First-principles data

When the band of the symmetric C-H stretch of CH3 bonded to C (2 modes per cell) at the reacting site after the step O-H* + GaEt3 → O-GaEt2* + C2H6 on hydroxylated m-HfO2(-111) with 2.3 terminal and 2.3 bridging OH groups per nm² (1.3 nm² surface cell) is calculated with GGA-PBEsol (remark: not checked against measurements; the product may have lower forms; rough, from few k-points), the IIR per cell (in-plane, x + y) is 120 km/mol.
When W_Si antisite paired with an Si interstitial in W5Si3 (tungsten silicide) (#140) (lowest-energy structure identified) is calculated with RPBE + dilute-defect thermodynamics with r2SCAN vibrations (remark: not checked against measurements), the log10 of the equilibrium defect concentration per lattice site at 400 °C in the stoichiometric crystal is -31.8, the log10 of the equilibrium defect concentration per lattice site at 400 °C with 0.2 at.% excess Si is -33.0 and the log10 of the equilibrium defect concentration per lattice site at 400 °C with 0.2 at.% excess W is -31.3.
We ran r²SCAN on an O atom (bonded to 1 In and 2 Ga; 3.30 Å from the defect) at interstitial H (charge +1; as a hydroxyl; nearest metals Ga at 2.2 Å, In at 2.6 Å, In at 2.6 Å, In at 2.7 Å and In at 2.7 Å) in amorphous In-Ga oxide (In:Ga = 3:1) (remark: such values missed their lab check; a learned potential made the glass) and found that its ¹⁷O quadrupolar coupling constant C_Q is 5.43 MHz and its η (EFG) is 0.67.
When the Si-N cleavage reaction in silicon nitride wet etching by aqueous OH⁻ (model cluster Si(NH2)3-NH2) (no additional explicit H2O molecules, 1 mol/L etchant, associative route) is calculated with LC-ωPBE-D3(BJ)/SMD//B3LYP-D4 (remark: this method missed its lab check; the change with temperature is unreliable; with so few waters the barrier may be far off; ωB97M-V's Si-N barriers are far below those from measured etch rates), the common logarithm of the transition-state theory (TST) rate per bond per second in 1 molar etchant at 80 °C is -1.4.
We ran RPBE//rev-vdW-DF2 on AlH(CH3)(ads) → Al(CH3)(ads) + H(ads) on Al/Cu-terminated η2-CuAl(001) in the b < c < a axis setting (remark: this method puts whole depositions too far uphill) and found that its ΔE of reaction with adsorbates at infinite separation is 0.29 eV.
We ran HSE on a substitutional mercury impurity at the titanium site in tetragonal SrTiO3 (charge -1, spin 1/2, about C1 symmetry, nucleus: O with 1 Ti at 1.78 Å, 1 Hg at 2.24 Å and 3 Sr at 2.47 to 2.99 Å, 2.24 Å from the atom with the most spin) (remark: this charge is never the stable one; some of the distortion may be the host's own) and found that its p-projected spin magnetization within the atom's PAW sphere is -0.005 electrons.
When an O atom (bonded to 2 In and 2 Zn; to 2 In and 3 Zn without the defect; 2.78 Å from the defect) at an O vacancy (charge +2; the missing O was bonded to 1 In and 2 Zn; nearest metals In at 2.2 Å, Zn at 2.7 Å, Zn at 2.8 Å, Zn at 2.8 Å and Zn at 3.0 Å) in amorphous phase of In-Ga-Zn-O with 5:1:6 cation stoichiometry is calculated with HSE06 on r2SCAN geometries (remark: such values missed their lab check; a learned potential made the glass; includes a lasting rearrangement of the glass), the ¹⁷O quadrupolar coupling constant C_Q is 1.98 MHz.
We ran RPBE on Si DB with Si_2O backbonding near the HfSiO4/Si(001) interface (0.6 Å into the Si from interface 2, the lower (001) face of Si against HfSiO4, total charge 0, reaction: Si-Cl + H2O → Si-OH + HCl) (remark: one path at one site in one model; more than one step, with one saddle converged; not checked against measurements) and found that its transition-state energy relative to the isolated neutral passivated site and gas-phase H2O is 1.51 eV.
We ran RPBE//r2SCAN+rVV10 on the ligand transfer O* + COF2 → O-COF* + F*, which hands F to a top Ga atom (originally bonded to 3 O) on bare (010) surface of β-Ga2O3 (1.37 nm² supercell) (remark: not checked against measurements; the surface is metastable, as it has a lower form) and found that its reactant adsorption energy before reaction (negative means binding) is 0.02 eV and its E(product) − E(separated reactants) is -2.58 eV.
When the Si–Cl bond-breaking reaction in water between HF and the Si(SiH3)3–Cl cluster model of halogen-etched Si (1 extra explicit H2O, etchant concentration 1 mol/L, stepwise via adduct) is calculated with DLPNO-CCSD(T)/CBS//B3LYP-D4 plus ωB97M-V/SMD solvation (remark: this method missed its lab check), the Gibbs energy change ΔG for forming the prereaction complex from the separated reactants at 25 °C is 33.8 kJ mol⁻¹, the relative Gibbs energy of the intermediate adduct (25 °C, separated reactants taken as zero) is 57.1 kJ mol⁻¹ and the relative free energy of the product complex (PC) at 25 °C, with the sum of the isolated reactants set to zero is 36.4 kJ mol⁻¹.
We ran HSE on a complex of carbon in an interstitial position and a substitutional bismuth dopant in diamond cubic Si (#227) (N↑ − N↓ equivalent to 0 μB at q = +1 and 1 μB at q = 0, higher-lying local minimum at q = 0) (remark: other motions may carry the capture; such barriers missed their lab check, and real ones can be far lower) and found that its electron capture barrier from Marcus theory (initial charge state +1) is 0.25 eV.
We ran RPBE on r2SCAN+rVV10 geometries on the TiN/o-Hf0.5Zr0.5O2/TiN stack in short circuit ((001)-oriented Pca2_1 film, N-terminated (111) electrodes) (8 cation planes thick, ordered alloy, rock-salt TiN strained to fit the film, abrupt single-domain model, polarization counted from cubic fluorite, with 1 O added for each outermost cation at its top interface, at the bottom electrode) (remark: the same calculation in r2SCAN+rVV10 missed its lab check; an electrode reconstructed; sensitive to spin; includes any change in the interface's bonding) and found that its change in electron Schottky barrier height on polarization reversal (P away from minus toward the electrode) is -2.12 eV.
We ran HSE on an N dangling bond (backed by two Si) with added F near the interface of Si3N4 on the polar faces of Al0.25Ga0.75N (1.8 Å into the amorphous Si3N4 from interface 2, the N face, (000-1), of Al0.25Ga0.75N against Si3N4) (remark: one site in one model; the site was built around H, so may be tight; a lower structure may be missing; the passivant doesn't stay bonded at the defect; the defect moves or rebonds away from this site; not checked against measurements) and found that its energy of reaction for passivation, with the atomic chemical potential fixed by F2 molecules and EF at the centre of the Al0.25Ga0.75N band gap (negative if energy is released) is -1.50 eV and its passivation ΔE (exothermic negative) for reaction with HF giving off 1/2 H2, Fermi level at gap center of Al0.25Ga0.75N is 1.40 eV.
We ran HSE06 on r2SCAN geometries on a Zn atom (neighbours O at 1.97, 2.04 and 2.04 Å; H at 1.58 Å; nearest metal Zn at 2.76 Å; 1.58 Å from the defect) at an O vacancy holding one H (charge -1; as H on metal; the missing O was bonded to 1 In and 2 Zn; nearest metals Zn at 1.8 Å, In at 2.4 Å, Zn at 2.4 Å, In at 3.4 Å and Zn at 3.7 Å) in a-In-Zn-O (cation ratio In:Zn = 1:1) (remark: such values missed their lab check; a learned potential made the glass; it may ionize in a larger cell; metals trap two of the electrons, and in HSE06 such forms are almost never as stable as charge +1) and found that its ⁶⁷Zn quadrupolar coupling constant C_Q is -25.1 MHz and its η (EFG) is 0.07.
We ran transition-state theory on ωB97M-V//r2SCAN+rVV10 on the etch step CH3F(g) → CH3 (on 1 S) + F (on 1 Zn) (CH3F breaking its C-F bond) on zinc blende ZnS(110), unpassivated (1.22 nm² supercell) (remark: not checked against measurements) and found that its lg(r/s⁻¹) per free surface site at 25 °C, starting from the gas at a pressure of 1 Torr is -13.6, its lg(r/s⁻¹) per free surface site at 250 °C, starting from the gas at a pressure of 1 Torr is -7.0, its lg(r/s⁻¹) per free surface site at 600 °C, starting from the gas at a pressure of 1 Torr is -3.3, its log10 of the first-order rate constant in s⁻¹ for reaction of the adsorbed reactant at 25 °C is -11.0, its log10 of the first-order rate constant in s⁻¹ for reaction of the adsorbed reactant at 250 °C is -1.5 and its log10 of the first-order rate constant in s⁻¹ for reaction of the adsorbed reactant at 600 °C is 3.7.
When diffusion of the pair of substitutional Cl and a vacancy on Si sites along the coincidence interface of tetragonal MoSi2(110) with Ti-terminated TiN(111) (4:9 coincidence cell, rotation angle 0.1°, TiN strained by 0.9% and 0.6%) is calculated with RPBE (remark: the same calculation in r2SCAN missed its lab check; an idealized interface), the defect segregation energy, E_seg, from the MoSi2 bulk to the boundary (negative for attraction) is -2.24 eV.